Simulation summary

Calculations on an O atom (bonded to 2 Ga and 1 Zn; 2.68 Å from the defect) at interstitial H (charge -1; as H on metal; nearest metals Ga at 1.7 Å, Zn at 1.8 Å, Ga at 3.1 Å, In at 3.4 Å and In at 3.5 Å) in low-density non-crystalline InGaZnO4 (mass density 4.75 g/cm³) with r2SCAN (remark: not checked against measurements; a learned potential made the glass; usually not the lowest form at this charge; without the cell's charged background, about 0.2 eV higher per unit of positive charge; with the core hole its sign may differ) yield an initial-state O 1s binding-energy shift (relative to its element's mean in the defect-free film) of -0.35 eV and an initial-state O 1s binding-energy shift (relative to the same atom without the defect) of -0.42 eV.